{"compound": "short-circuited W(110)/HfO2(001)/W(110) capacitor with a polar Pca2_1 film", "system": "8 cation planes thick, bcc W strained to fit the film, abrupt single-domain model, polarization counted from cubic fluorite, with 1/2 O added and 1/2 H added for each outermost cation at its top interface", "method": "PBEsol on r2SCAN+rVV10 geometries", "remark": "not checked against measurements; such voltages were far off in lab checks, mostly with the wrong sign", "built-in voltage V_bi (top minus bottom electron barrier, D = 0) [V]": -0.03}
{"compound": "short-circuited Ru(0001)/ZrO2(111)/Ru(0001) capacitor with a polar Pca2_1 film", "system": "6 cation planes thick, hcp Ru strained to fit the film, abrupt single-domain model, polarization counted from cubic fluorite, with 1/2 O removed for each outermost cation at its top interface", "method": "LDA on r2SCAN+rVV10 geometries", "remark": "not checked against measurements; such voltages were far off in lab checks, mostly with the wrong sign", "built-in voltage V_bi (top minus bottom electron barrier, D = 0) [V]": -0.23}
{"compound": "short-circuited Ru(0001)/wurtzite Al0.67Sc0.33N(0001)/Ru(0001) capacitor", "system": "8 cation planes thick, ordered alloy with zigzag chains of the rarer cation, hcp Ru strained to fit the film, abrupt single-domain model, with 1 N added for each outermost cation at its top interface", "method": "r2SCAN+rVV10", "remark": "not checked against measurements; such voltages were far off in lab checks, mostly with the wrong sign", "built-in voltage V_bi (top minus bottom electron barrier, D = 0) [V]": 0.68}
{"compound": "short-circuited W(110)/Hf0.5Zr0.5O2(001)/W(110) capacitor with a polar Pca2_1 film", "system": "single-domain ordered alloy 8 cation planes thick, atomically sharp interfaces, body-centered cubic tungsten strained to the film, polarization measured from cubic fluorite, top contact with 1/2 additional fluorine atoms per outermost cation", "method": "r2SCAN+rVV10", "remark": "not checked against measurements; such voltages were far off in lab checks, mostly with the wrong sign", "built-in voltage V_bi (top minus bottom electron barrier, D = 0) [V]": -0.04}